| Compound | Symmetry | Case | Theory | Remark | Energy of formation [eV/atom] |
|---|---|---|---|---|---|
| TiRu4NiAl2 | R-3m | - | optB88-vdW | doubtful: it includes the strain energy of another functional's geometry | -0.50 |
| BaCaIn2Bi4 | Imma | - | GGA-PBEsol | - | -0.44 |
| RbCd2Zn2As3 | P-4m2 | - | HSE | doubtful: it includes the strain energy of another functional's geometry | -0.32 |
| MnCo4Al2Cd | Pmmm | - | HSE | doubtful: the cell isn't fully relaxed | -0.19 |
| InSc3N4 | R3m | - | DFT-LDA | doubtful: it includes the strain energy of another functional's geometry | -1.69 |
| FeCo3Pd | P2_1/m | - | mBEEF | doubtful: it includes the strain energy of another functional's geometry | -0.07 |
| ZrFe5B2 | Immm | spins ferromagnetic | HSE | doubtful: it includes the strain energy of another functional's geometry | -0.19 |
| ordered Cd0.75Hg0.25Te | Pm-3m | - | PET-OMat-S (machine-learned potential) | - | -0.21 |
| Ag2ScAlO4 | P2/m | - | HSE | - | -2.17 |
| SmOF | R-3m | - | GGA-PBEsol | - | -3.59 |
| Hf2CoNiSi2Ge2 | P1 | P1 chemical order, 38% hetero-pairs | GGA-PBEsol | - | -0.58 |
| Mg2ZnAl2 | P2/m | - | HSE | - | 0.01 |